First-principles data

formula & space group & method & density of states at the Fermi level [per eV per atom] \\
\hline
LaGdTl$_{6}$ & #123 & r²SCAN & 0.51 \\
FeCo3 & Imma & r²SCAN & 0.66 \\
Y$_{2}$PdPtIn$_{4}$ & #38 & r²SCAN & 0.38 \\
CsEuMgTe3 & Cmcm & r2SCAN+rVV10 & 0.46 \\
CaEuAu$_{2}$Ge$_{2}$ & #44 & r²SCAN & 0.35 \\
Sc$_{2}$AuAl & #123 & r²SCAN & 0.52 \\
ScIrPdGa & I-4m2 & r²SCAN & 0.25 \\
Yb$_{5}$Re$_{2}$O$_{12}$ & #12 & r²SCAN & 0.56 \\
Cu$_{2}$Cr$_{3}$SbS$_{8}$ & #166 & r²SCAN & 0.025 \\
Ti$_{4}$Mo$_{2}$Si$_{5}$ & #72 & r²SCAN & 0.38 \\
BaRuAgP & #129 & r²SCAN & 0.46 \\
Y$_{3}$In$_{2}$Al$_{2}$ & #12 & r²SCAN & 0.68 \\
Au2GeBi & R-3m & r²SCAN & 0.41 \\
Zr$_{4}$Sb$_{3}$ & #220 & r²SCAN & 0.72 \\
Fe$_{5}$Rh$_{6}$Zn & #71 & r²SCAN & 0.54 \\
Mg$_{7}$Rh$_{2}$Sn$_{2}$ & #71 & r²SCAN & 0.32 \\
In$_{4}$Bi$_{5}$ & #12 & r2SCAN+rVV10 & 0.54 \\
Mo$_{2}$Fe$_{5}$AlB$_{2}$ & #127 & r²SCAN & 0.41 \\
Ca$_{2}$NiSn$_{3}$ & #69 & r²SCAN & 0.45 \\
BaMnGa$_{3}$ & #221 & r²SCAN & 0.089 \\
ScNi2Zn & Fm-3m & r²SCAN & 0.69 \\
Y4BCl5 & C2/m & r2SCAN+rVV10 & 0.35 \\
Co$_{5}$As$_{2}$ & #185 & r²SCAN & 0.65 \\
FeNiAl$_{2}$ & #123 & r²SCAN & 0.51 \\